DFT results

amorphous InGaZnO4 (cooled at 270 K/ps), nearest metal to an H on metal at an O vacancy holding two H (charge +2) by LAK ΔSCF on r2SCAN geometries (remark: not checked against measurements; a learned potential made the glass; some sites include a lasting rearrangement of the glass) => 1-standard-deviation spread of the Ga 2p XPS chemical shift over the 5 sites at which that atom is gallium 0.21 eV